Compound	System	Theory	Remark	Result
α-cristobalite SiO2(101) with 4.9 single silanols per nm²	Cl atom (in Cl3Zr; bonded to Zr; accepting an H bond from O; one of 3 alike) of the adsorbed product of the step O-SiMe3* + ZrCl4 → O-ZrCl3* + SiMe3Cl (earlier: SiMe3(NMe2) binds at O-H and loses NMe2 as HNMe2), coverage 0.61 per nm²	PBEsol ΔSCF on r2SCAN+rVV10 geometries	its lab check passed, but had no case like this; the product may have lower forms	Cl 2p3/2 core ionization energy (relative to the vacuum level of the surface with no adsorbate, calibrated using one experimental peak) 204.76 eV
Mo(110)-(2×1) with 0.5 ML of O in threefold hollow sites	Cl atom (in Cl4Ta; bonded to Ta, and to Mo of the surface) of reacted TaCl5 (split into Cl4Ta (on Mo and O) and Cl (on Mo)), surface coverage 0.89 nm⁻²	RPBE ΔSCF on r2SCAN+rVV10 geometries	its lab check passed, but had no case like this; other products may be lower	Cl 2p3/2 binding energy (referenced to the Fermi level, calibrated to one measured line) 198.97 eV
hydroxylated (-111) surface of monoclinic HfO2 with 2.3 terminal and 2.3 bridging OH groups per nm²	Cl atom (bonded to Si, and to Hf of the surface; Cl-Si 2.14 Å, Cl-surface Hf 2.99 Å) of intact adsorbed Si(nPr)Cl3, surface coverage 0.76 nm⁻²	r2SCAN ΔSCF on r2SCAN+rVV10 geometries	its lab check passed, but had no case like this; at best metastable, as a reacted form is lower	Cl 2p3/2 core ionization energy (relative to the vacuum level of the surface with no adsorbate, calibrated using one experimental peak) 204.91 eV
pristine Ru(0001)	Cl atom (in Cl3Ti; bonded to Ti, and to Ru of the surface; one of 2 alike) of the adsorbed product of the step TiCl4 → TiCl3* + Cl*, surface coverage 0.99 nm⁻²	PBEsol ΔSCF on r2SCAN+rVV10 geometries	its lab check passed, but had no case like this; the product may have lower forms	Cl 2p3/2 binding energy (referenced to the Fermi level, calibrated to one measured line) 198.74 eV
bare, unpassivated (0001) surface of the α polymorph of Al2O3	Cl atom (bonded to Al of the surface) of the adsorbed product of the step HfCl4 → HfCl3* + Cl*, surface coverage 0.73 nm⁻²	HSE06 ΔSCF on r2SCAN+rVV10 geometries	its lab check passed, but had no case like this; the product may have lower forms	Cl 2p3/2 core ionization energy (relative to the vacuum level of the surface with no adsorbate, calibrated using one experimental peak) 202.63 eV
bare Si(100) in the p(2×2) buckled-dimer reconstruction	Cl atom (bonded to Si of the surface; 1.6 Å above the adsorbate-free surface's top heavy atom) of reacted InCl3 (split into In (on Si) and 3 × Cl (on Si)), surface coverage 0.85 nm⁻²	HSE06 ΔSCF on r2SCAN+rVV10 geometries	its lab check passed, but had no case like this; other products may be lower	Cl 2p3/2 core ionization energy (relative to the vacuum level of the surface with no adsorbate, calibrated using one experimental peak) 203.67 eV